Simulation summary

Within GGA-PBEsol, rhombohedral Ca₂Ni₃Pt [R3̄m, #166] is found to have a bulk elastic modulus of 118 GPa.
Within PET-OMat-S (machine-learned potential), MoNi7 [P-6m2] is found to have a bulk elastic modulus of 214 GPa.
monoclinic yttrium disilicide [C2/m, #12] was studied in HSE, where its bulk elastic modulus equals 95 GPa.
orthorhombic CoFe₅Mn₆ [Immm, #71] was studied in PET-OMat-S (machine-learned potential), where its bulk elastic modulus equals 144 GPa.